{"formula": "MnCo2InN", "sg": "P4/mmm, #123", "case": "ε_[001] = -1.6%, uniaxial", "xc": "MACE-MPA-0 (machine-learned potential)", "volume [Å³/atom]": 11.6}
{"formula": "Au5NiSb", "sg": "P4/mmm, #123", "case": "cell parameters taken from Au5NiAs", "xc": "HSE", "density of states within about 0.2 eV of the Fermi level [states/eV per atom]": 0.409, "shear modulus (Hill average) [GPa]": 23.40, "Young's modulus (Hill average) [GPa]": 66.70, "elastic constant C11 [GPa]": 187.2, "elastic constant C12 [GPa]": 105.7, "elastic constant C13 [GPa]": 152.6}
{"formula": "Bi3GaS3Te3", "sg": "Pm", "case": "+2.4% biaxial strain in the (001) plane", "xc": "MGGAC", "calculated band gap [eV]": 1.05}
{"formula": "CeAsSb", "sg": "P4/nmm", "xc": "TM", "remark": "doubtful", "density of states within about 0.2 eV of the Fermi level [states/eV per atom]": 0.728}
{"formula": "Co5Ni3", "sg": "I-4m2", "xc": "r²SCAN", "calculated band gap [eV]": 0.00}
{"formula": "Mg8Pd2Ag4SnSi", "sg": "C2/m", "case": "at 3 GPa", "xc": "r²SCAN", "volume [Å³/atom]": 17.2}
{"formula": "NaLaIn2I6", "sg": "R3, #146", "case": "ε_[0001] = -4.5%, uniaxial", "xc": "PET-OMat-S (machine-learned potential)", "volume [Å³/atom]": 46.0}
{"formula": "Fe6CoSi", "sg": "P4/mmm", "case": "+1.5% biaxial strain in the (110) plane, other dimensions held", "xc": "GGA-PBEsol", "density of states within about 0.2 eV of the Fermi level [states/eV per atom]": 0.756, "spin polarisation near the Fermi level [%]": -20.00, "largest spin moment on one atom [μB]": 2.398, "mean in-plane stress, positive in tension [GPa]": 6.139}
{"formula": "PbZn4Se5", "sg": "I-4m2, #119", "xc": "GGA-PBEsol", "calculated smallest direct gap [eV]": 1.125}
{"formula": "Li2BaSiO4", "sg": "I-42m, #121", "case": "-1% biaxial strain parallel to (100)", "xc": "rigid-ion Morse (force field)", "energy relative to the unstrained cell [meV/atom]": 0.948, "mean in-plane stress, positive in tension [GPa]": -1.255}
{"formula": "Li2TlAsS4", "sg": "I-42m", "case": "+0.5% biaxial strain in the (100) plane", "xc": "GGA-PBEsol", "volume [Å³/atom]": 21.8}
{"formula": "FeCo3Al2", "sg": "P4/mmm", "case": "+1% uniaxial strain along [001]", "xc": "MACE-MPA-0 (machine-learned potential)", "volume [Å³/atom]": 11.7}
{"formula": "Hf2CoIn", "sg": "P4/mmm, #123", "case": "antiferromagnetic order between adjacent (110) planes", "xc": "r²SCAN", "magnetic moment [μB/atom]": 0.00}
{"formula": "Li5AgS4", "sg": "C2/m, #12", "xc": "HSE", "remark": "doubtful: it includes the strain energy of another functional's geometry", "formation energy [eV/atom]": -0.96}
{"formula": "Hf6MnAsP", "sg": "P-6, #174", "case": "FM ordering", "xc": "GGA-PBEsol", "lattice constant a [Å]": 7.295, "lattice constant c [Å]": 3.484, "density [g/cm³]": 12.74, "mean distance to the nearest neighbour [Å]": 2.658}
{"formula": "IrPtNiGa", "sg": "P4/nmm, #129", "xc": "mBEEF", "remark": "doubtful: it includes the strain energy of another functional's geometry", "formation energy [eV/atom]": -0.36}
{"formula": "Mg2CrN3", "sg": "C2/c, #15", "xc": "PBEsol+SOC", "magnetic moment [μB/atom]": 0.17}
{"formula": "Al3NiCu2", "sg": "P4mm, #99", "xc": "PET-OMat-S (machine-learned potential)", "lowest optical phonon at the zone centre (negative if imaginary) [cm⁻¹]": 122.1}
{"formula": "CSe2", "sg": "P4_2/mnm, #136", "case": "pressurized to 4.5 GPa", "xc": "rev-vdW-DF2", "volume [Å³/atom]": 22.2}
{"formula": "Na2H2Te", "sg": "C2/c, #15", "xc": "AM05", "remark": "doubtful", "electron effective mass [m_e]": 0.32}
{"formula": "Cd7BeS6Se2", "sg": "P3m1, #156", "case": "+2% biaxial strain parallel to (11-20)", "xc": "GLLB-SC", "calculated smallest direct gap [eV]": 1.382}
{"formula": "monoclinic HfO2", "sg": "P2_1/c, #14", "case": "sheared by +1.5% between the [010] and [001] axes", "xc": "HSE", "mean distance to the nearest neighbour [Å]": 2.064, "shortest distance from O to its first shell of neighbours [Å]": 2.028, "longest distance from O to its first shell of neighbours [Å]": 2.249}
{"formula": "RbMgBiCl6", "sg": "P312, #149", "xc": "HSE", "volume [Å³/atom]": 32.8}
{"formula": "VTi2Si3C6", "sg": "P3m1, #156", "case": "ε_[11-20] = +1%, uniaxial", "xc": "MACE-MPA-0 (machine-learned potential)", "energy relative to the unstrained cell [meV/atom]": 0.753, "uniaxial stress, positive in tension [GPa]": 2.064}